Calculated properties

Calculations on gaseous TeCl4⁻ (doublet, anion of: tellurium tetrachloride) with ωB97X-D3(BJ) yield a Te partial atomic charge (Hirshfeld) of 0.40 e, a per-atom Cl Hirshfeld charge of -0.35 e, a Hirshfeld spin population on the Te atom of 0.58 and a spin population (Hirshfeld) of each chlorine atom of 0.11.

With ωB97X-D3(BJ), we obtain for gaseous TeI2⁻ (doublet, anion of: tellurium diiodide) a Te partial atomic charge (Hirshfeld) of -0.16 e, a per-atom I Hirshfeld charge of -0.42 e, a Hirshfeld spin population on the Te atom of 0.69 and a spin population (Hirshfeld) of each iodine atom of 0.15.